Task: estimate the DFT-r2SCAN result for cubic SrNbO3 [Fd-3m].
Answer: computed energy gap 0.00 eV

Task: estimate the r2SCAN+U result for monoclinic manganese(III) arsenate (MnAsO4) [P21/c].
Answer: theoretical density 5.45 g cm⁻³

Q: What does r2SCAN+rVV10 give for Cs2ThBr6 [Fm-3m]?
A: The theoretical density is 4.73 g cm⁻³, the ΔE vs. competing phases is -70 meV/atom and the cohesive energy per atom is 3.96 eV per atom.

Q: What does DFT-r2SCAN give for lithium tungstate-IV [C2/c]?
A: The E_f is -2.40 eV per atom.
Experimentally, Li2WO4 (trigonal, R-3) has a formation enthalpy of -1604 kJ/mol, or -2.375 eV/atom.

Task: estimate the DFT-r2SCAN result for orthorhombic BaMg2(BO3)2 [Fddd].
Answer: net magnetic moment μ 0.00 μ_B/atom

Task: estimate the DFT-r2SCAN result for cubic Cs2ReI6 [Fm-3m].
Answer: E_f -0.91 eV per atom

Task: estimate the r2SCAN+rVV10 result for orthorhombic tungsten dichloride dioxide (WO2Cl2) [Fmm2].
Answer: mean atomic volume 20.6 Å^3/atom

Task: estimate the r2SCAN+D4 result for monoclinic Cd(OH)2·H2O [Cm].
Answer: E_f -1.11 eV per atom

Task: estimate the DFT-HSE06 result for cubic Cs4AuI3 [Pm-3m].
Answer: computed E_g (direct) 3.91 eV

Task: estimate the HSE06+D3 result for tetragonal Pb3PdO4 [P4mm].
Answer: E_f -0.85 eV per atom

Task: estimate the DFT-PBE result for RuTe2 [Pa-3].
Answer: net magnetic moment μ 0.00 μ_B/atom

Task: estimate the DFT-r2SCAN result for rhombohedral SnV3N3 [R-3c].
Answer: maximum on-site magnetic moment 0.44 μB, spontaneous magnetization 0.00 T, magnitude of the spin polarization at the Fermi level 0.0 % and FM stabilisation energy against the most favourable competing order -4.7 meV per magnetic atom